## Cu6SrF8 [No. 148], (0001) in-plane biaxial strain of +0.75%
evGW0@r²SCAN results
calculated lowest direct band-gap energy E_dir: 1.977 eV

## TlCs2Br3 [No. 71]
r²SCAN results
calculated lowest direct band-gap energy E_dir: 4.234 eV

## C7H3F2N [No. 11], at 3 GPa
GW (G₀W₀@PBEsol) results
calculated lowest direct band-gap energy E_dir: 5.555 eV

## PtSnSe4 [No. 12]
CAM-B3LYP results
calculated lowest direct band-gap energy E_dir: 4.007 eV
median energy of optical transitions: 6.783 eV

## YAgRb2F6 [No. 225]
DD-r²SCANH results
calculated lowest direct band-gap energy E_dir: 7.918 eV
median energy of optical transitions: 19.32 eV

## CuAg4Cl5 [No. 160], (0001) plane strained biaxially by +2.4%, remaining dimensions unchanged
HSE results
calculated lowest direct band-gap energy E_dir: 2.082 eV
E(ε) − E(0): 4.874 meV atom⁻¹
mean biaxial stress (tension positive): 1.312 GPa

## NaP3O8 [No. 12]
QSGW results
calculated lowest direct band-gap energy E_dir: 9.745 eV

## CS14 [No. 166], at 3 GPa
r²SCAN0 results
calculated lowest direct band-gap energy E_dir: 4.202 eV

## C7H5Br2NO2 [No. 2], -3% strain applied along the [001] axis
DD-r²SCANH results
calculated lowest direct band-gap energy E_dir: 5.064 eV

## CdZn6Se7 [R3m], +1.5% biaxial strain in the (0001) plane
DD-RSH-CAM results
calculated lowest direct band-gap energy E_dir: 2.207 eV

## FeSi2 [Cmce], -3% biaxial strain in the (100) plane
HSE results
calculated lowest direct band-gap energy E_dir: 1.714 eV
E(ε) − E(0): 37.16 meV atom⁻¹
mean biaxial stress (tension positive): -17.33 GPa
expt.: unstrained FeSi2 (β, Cmce): smallest direct gap = 0.85 eV

## TiRb2ClBr5 [No. 107]
HSE results
calculated lowest direct band-gap energy E_dir: 2.755 eV
median energy of optical transitions: 8.602 eV

## CClN [No. 107], at 1.5 GPa
HSE06+D3 results
calculated lowest direct band-gap energy E_dir: 6.628 eV
stiffness matrix element C11: 12.36 GPa
stiffness matrix element C12: 16.91 GPa
stiffness matrix element C13: 4.65 GPa
stiffness matrix element C33: 74.04 GPa
stiffness matrix element C44: -2.06 GPa

## Cs2InF5 [P4/mmm]
HSE results
calculated lowest direct band-gap energy E_dir: 7.043 eV

## C18H16O2 [No. 14]
r²SCAN results
calculated lowest direct band-gap energy E_dir: 2.955 eV

## Ge2Si7C [No. 44], +1.5% [010]/[100] shear strain
HSE results
calculated lowest direct band-gap energy E_dir: 0.481 eV